W<sub>2</sub>V<sub>2</sub>S<sub>5</sub>Te<sub>3</sub> (Pm, monoclinic) by DFT-r2SCAN -> density of states within about 0.4 eV of the Fermi level 0.502 states/eV per atom
Li<sub>5</sub>MnPt<sub>6</sub> (Immm, orthorhombic), ferromagnetic by optPBE-vdW -> density of states within about 0.4 eV of the Fermi level 0.466 states/eV per atom, spin polarisation near the Fermi level 21.35 %, largest spin moment on one atom 3.407 μB
Sc<sub>2</sub>Al<sub>3</sub>SiGe (P-1, triclinic), under biaxial strain of +4.5% in the (001) plane by DFT-r2SCAN -> density of states within about 0.4 eV of the Fermi level 0.313 states/eV per atom, energy relative to the unstrained cell 40.37 meV/atom, mean in-plane stress, positive in tension 7.392 GPa
ZrSnPt<sub>3</sub>Se<sub>10</sub> (P3m1, trigonal) by DFT (LDA) -> density of states within about 0.4 eV of the Fermi level 0.206 states/eV per atom
YZnSn (P6<sub>3</sub>/mmc, hexagonal) by DFT (LDA) -> density of states within about 0.4 eV of the Fermi level 0.209 states/eV per atom
TaPd<sub>4</sub>Au<sub>3</sub> (I4/mmm, tetragonal) by MS1 -> density of states within about 0.4 eV of the Fermi level 0.454 states/eV per atom
LaFe<sub>2</sub>Si<sub>2</sub>N (Cmmm, orthorhombic) by r2SCAN-L (remark: not the ground state) -> density of states within about 0.4 eV of the Fermi level 0.731 states/eV per atom, largest spin moment on one atom 1.424 μB
VZr3Se5Te3 (P3m1) by optB88-vdW -> density of states within about 0.4 eV of the Fermi level 0.426 states/eV per atom, spin polarisation near the Fermi level 44.42 %, largest spin moment on one atom 1.704 μB